DFT results

rhombohedral ZnInGaO4 [R3m, no. 160], magnesium incorporated on the indium sublattice, ordered model, charge +1; DFT (PBEsol); nearest-neighbor Mg–O distance (2 O atoms) 2.01 Å; Mg–O bond-stretching stiffness for each of the 2 O atoms closest to Mg 4.5 eV/Å²; distance from Mg to each of its 3rd to 4th closest O neighbors 2.10 Å; Mg–O stretching force constant for the 3rd to 4th nearest O atoms 2.9 eV/Å²; 5th shortest Mg–O interatomic distance 2.18 Å; spring constant along the line from magnesium to the 5th closest oxygen atom 0.6 eV/Å²
beta-Ga2O3 [C2/m, no. 12], magnesium incorporated on the gallium sublattice, octahedral Ga site, charge -1; hybrid DFT (HSE06); d_NN(Mg–O) 2.00 Å; radial force constant of the shortest Mg–O pair 4.4 eV/Å²; d(Mg–O) for the 2nd–3rd nearest O atoms 2.02 Å; bond-stretching force constant between magnesium and each of its 2nd to 3rd closest oxygen atoms 3.8 eV/Å²; 4th shortest Mg–O interatomic distance 2.08 Å; spring constant along the line from magnesium to the 4th closest oxygen atom 2.2 eV/Å²